DFT results

[r²SCAN] LaIrSb [I41md]: resistivity times mean free path, ρλ (along c) = 41.19 10⁻¹⁶ Ω m²
[GGA-PBEsol] hexagonal MgY5 [#187], in the Ca5Mg lattice: resistivity times mean free path, ρλ (along c) = 25.96 10⁻¹⁶ Ω m²